Computed values

Within DFT-PBEsol, tetragonal ordered K0.8Na0.2Cl in I4/m, #87 is found to have an energy of formation of -1.96 eV/atom.
A 2D form of trigonal ordered In0.5Ga0.5Se in P-3m1, #164 (layer count 1) was studied in DFT (LDA), where its cleavage energy equals 0.15 J/m2.
Pb on the In site (Pb_In) in tetragonal InGaAl2P4 in P-42m, #111 (1 out of 4) was studied in DFT (LDA), where its substitution energy equals 1.71 eV.
The (11-20) surface of AgAl in P-6m2 (8.8 Å film) was studied in DFT-PBEsol, where its surface energy equals 1.09 J/m2.
Within DFT-r2SCAN, a neutral O vacancy (Vac_O) (site 3 of 3) in orthorhombic NbV3O8 in Cmmm, #65 (24-atom supercell) is found to have a mean outward shift of the defect site's first shell of neighbours of 0.282 Å and a largest shift of a host atom of 0.393 Å.
Within revPBE, the trigonal InGa2P2Sb(11-20) surface in P3m1, #156 (6.1 Å thick) is found to have an electron affinity of 4.52 eV.
Within PBE+D3(BJ), a neutral Zr vacancy (next to 6 Se) in Zr3S2Se4 in P-3m1 (36-atom cell, from the pure elements) is found to have a defect formation energy of 7.12 eV.
Within DFT-PBEsol, the (100) surface of Ta2Nb3WC6 in C2/m (9.4 Å film) is found to have a density of states within about 0.2 eV of the Fermi level of 0.392 states/eV per atom.
tetragonal Si3C in P-4m2, #115 was studied in DFT-PBE, where its lattice constant a equals 3.440 Å and its lattice constant c equals 5.027 Å.
Within DFT-PBE, a neutral Pt vacancy (V_Pt) in cubic BaPtP in P213, #198 (24-atom cell, chemical potentials of the pure elements) (remark: doubtful: it includes the strain energy of another functional's geometry) is found to have a defect formation energy of 1.88 eV.
monoclinic ordered Hf0.5Zr0.5Cl4 in P2, #3 was studied in PBE+D3(BJ), where its shear modulus (Hill average) equals 6.49 GPa, its Young's modulus (Hill average) equals 16.40 GPa, its highest zone-centre vibration of the computed cell equals 392.5 cm⁻¹, its energy of mixing from HfCl4 and ZrCl4 in the P2/c structure equals -0.098 meV/atom and its Poisson's ratio (Hill average) equals 0.264.
monoclinic ScInGaAlN4 in P2/m, #10 was studied in MACE-MPA-0 (machine-learned potential), where its energy of formation equals -0.68 eV/atom.
A substitutional Sb impurity (Sb_Si) in diamond cubic elemental silicon in Fd-3m, #227 (1 out of 32) was studied in PET-OMAD-S (machine-learned potential), where its substitution energy equals 0.87 eV.
tetragonal Cs2PtClF5 in I4mm, #107 was studied in DFT-PBEsol (remark: doubtful: the cell and its end members may not have kept one structure), where its energy of mixing from Cs2PtF6 and Cs2PtCl6 in the Fm-3m structure equals 17.01 meV/atom.
Within DFT-HSE06, S on the Ge site (S_Ge) in trigonal ordered Si0.5Ge0.5 in P3m1, #156 (1 out of 18) (remark: doubtful: the step to a band edge, which was taken from another method's bands, may not hold here) is found to have a calculated gap between filled and empty levels of 0.088 eV.
Within DFT (LDA), the MnP-type platinum monogermanide(001) surface in Pnma, #62 (6.0 Å thick) is found to have a work function of 4.87 eV.